Computed values

Task: estimate the the study of adsorption in HSE06 (starting from r2SCAN's structures) result for the (010) facet of Ag2NiF4 (silver nickel fluoride) (Pbam).
Answer: ΔE_ads(CO) at the HSE06 level -0.27 eV

Q: What does r2SCAN+U give for Mg7ZnNi16O32 (magnesium zinc nickel oxide) (I-42m)?
A: The V/N is 9.9 Å³/atom.

Task: estimate the r2SCAN meta-GGA result for the (10-10) surface of Ta2V3Ge (P63/mmc) (remark: on (10−10), next to Ta and V).
Answer: DFT-r2SCAN energy of side-by-side H2 dissociation products -1.45 eV

Q: What does r2SCAN meta-GGA give for K2Mn2C12O12·2H2O (P21/c)?
A: The net magnetic moment μ is 0.00 μ_B/atom.